{"compound": "Ga5AlSb6", "space_group": "P3m1", "system": "external pressure of 1.5 GPa", "method": "r²SCAN", "mean electron effective mass [m_e]": 0.05}
{"compound": "SnGe5Se2Te4", "space_group": "Cm", "system": "uniaxially strained by +2% along [001]", "method": "LDA", "remark": "doubtful: the gap is so narrow that the bands may be inverted", "mean electron effective mass [m_e]": 0.15}
{"compound": "Ga2Al2SnO8", "space_group": "C2/m", "system": "+2% uniaxial strain along [001]", "method": "PBE", "mean electron effective mass [m_e]": 0.31}
{"compound": "NaLi7O4", "space_group": "Cm", "method": "revTPSS", "mean electron effective mass [m_e]": 0.61}
{"compound": "BaSrHf2O6", "space_group": "P4/mmm", "method": "PBEsol", "mean electron effective mass [m_e]": 0.46}
{"compound": "TiSi3O8", "space_group": "C2", "method": "PBE", "remark": "doubtful", "mean electron effective mass [m_e]": 4.96}
{"compound": "double perovskite Ba2YNbO6", "system": "(111)-plane biaxial strain: +2%, cell clamped out of plane", "method": "PBEsol", "remark": "doubtful: the result may have an error that comes from the set-up or the analysis", "mean electron effective mass [m_e]": 0.67}
{"compound": "CdZn3Se2Te2", "space_group": "Pm", "method": "PBEsol", "mean electron effective mass [m_e]": 0.07}
{"compound": "ordered In1.5Ga0.5O3", "space_group": "R32", "system": "biaxially strained by +2.25% in the (10-10) plane", "method": "PBEsol", "mean electron effective mass [m_e]": 0.15}
{"compound": "ordered Ge0.5Si0.5O2", "space_group": "I41md", "method": "PBEsol", "mean electron effective mass [m_e]": 0.34}
{"compound": "Sc2YAlO6", "space_group": "R3", "method": "PBE", "remark": "doubtful", "mean electron effective mass [m_e]": 3.27}
{"compound": "Pb2LaNbO6", "space_group": "Pmm2", "method": "PBEsol", "mean electron effective mass [m_e]": 0.40}